DFT (LDA) predicts that a bilayer of boron phosphide on MoSSe (S-Mo-Se from the bottom) sliding from AbA Ba to AbA Cb stacking (anion positions in capital letters, lowest plane first, strained to remove the lattice mismatch) (remark: not checked against measurements; the LDA lacks long-range dispersion) has an interlayer binding energy (in AbA Cb stacking) of 13.48 meV/Å².
rev-vdW-DF2 predicts that a bilayer of GaSe-type Ga2SSe (S-Ga-Ga-Se from the bottom) on HfS2 sliding from AbC AbbA to AbC BccB stacking (sites lettered from the bottom, anions in capitals, strained to a common lattice) (remark: not checked against measurements; sensitive to the choice of valence shells) has an interlayer binding energy (in AbC AbbA stacking) of 17.32 meV/Å², an activation energy for interlayer sliding from AbC AbbA stacking of 22.25 meV per unit cell, a ΔE_slide/A out of AbC AbbA stacking of 1.924 meV/Å², a sliding energy barrier per cell from AbC BccB stacking of 6.99 meV per unit cell and a peak interlayer shear stress (out of AbC AbbA stacking) of 407 MPa.
optB86b-vdW predicts that an antiparallel bilayer of GaSe-type AlSe on SnS2 sliding from AbC AccA to AbC BaaB stacking (anion positions in capital letters, lowest plane first, strained to remove the lattice mismatch) (remark: not checked against measurements; sensitive to the choice of valence shells) has an interlayer binding energy (in AbC AccA stacking) of 19.65 meV/Å², an energy barrier to sliding out of AbC AccA stacking of 18.66 meV per unit cell, a ΔE/A for sliding out of AbC AccA stacking of 1.565 meV/Å², a sliding energy barrier per cell from AbC BaaB stacking of 11.78 meV per unit cell and a maximum restoring shear stress on sliding out of AbC AccA stacking of 337 MPa.
optB86b-vdW predicts that MoSe2, 5 layers, stacked AbA BcB CaC BcB AbA (anion positions in capital letters, lowest atomic plane first) (remark: not checked against measurements; sensitive to the choice of valence shells) has an Eb per interface of 24.98 meV/Å².